Simulation summary

Formula  Symmetry  System  Theory  Remark  Result
Ag₂Ga₂Y  I4/mmm, no. 139  -  DFT-PBEsol  doubtful: the cell is unstable against strain in DFT  elastic constant C11 78.03 GPa; elastic constant C12 105.5 GPa; elastic constant C13 81.05 GPa; elastic constant C33 120.6 GPa; elastic constant C44 32.31 GPa
BaMnO₂  P3₁21, no. 152  -  SevenNet-0 (machine-learned potential)  -  softest optical mode frequency at q = 0 (negative if unstable) 48.70 cm⁻¹
MgSe₂Zr  P6₃/mmc, no. 194  -  GW (G0W0@r2SCAN)  -  theoretical bandgap 0.73 eV
Ge₂Rh₂U  I4/mmm, no. 139  +0.8% strain applied along the [100] axis  DFT-HSE06  -  electronic DOS in a window of about ±0.4 eV centered on the Fermi energy 0.315 states/eV per atom; largest atomic spin magnetic moment 2.358 Bohr magnetons